Simulation summary

r²SCAN gives Sn substituting for As (site 2 of 2) in Ga7PAs2Sb4 (Imm2) (1 in 4) a lattice constant a of 4.207 Å, a lattice constant b of 4.171 Å, a lattice constant c of 41.82 Å, a mean distance from the doped site to its 4 nearest neighbours of 2.604 Å and a change in volume per atom of 1.884 %.

PBEsol gives monoclinic hafnium manganese oxide HfMnO4 (P2/c, #13) (remark: not the ground state) a bulk modulus of 207 GPa.

vdW-DF3-opt1 gives Ba2ScSnO6 (P4/mmm) a density of states within about 0.4 eV of the Fermi level of 0.724 states/eV per atom.

r2SCAN+D3(BJ) predicts that TaMo3Se6Te2 (P-6m2) (remark: doubtful: the cell's symmetry or starting geometry may have kept it from a lower structure) has a density of states within about 0.4 eV of the Fermi level of 0.261 states/eV per atom.

HSE06+D3(BJ) gives monoclinic vanadium tin sulfide V2Sn3S10 (C2/m, #12) (remark: doubtful: it includes the strain energy of another functional's geometry) a formation energy of -0.8 eV per atom.

r²SCAN predicts that the (11-20) trigonal tantalum niobium vanadium carbide TaNb2VC2 surface (P3m1, #156) (d_slab = 9.2 Å) has a work function of 3.4 eV.

PBEsol predicts that Cd_Ag (site 1 of 3) in monoclinic Sr-Mg-Ag compound SrMg2Ag9 (C2/m, #12) (on 1 of 27 sublattice sites) has a density of states within about 0.4 eV of the Fermi level of 0.346 states/eV per atom.

PBEsol predicts that the (110) surface of TiIrCuAl (F-43m) (4.3 Å film) has a work function of 4.4 eV.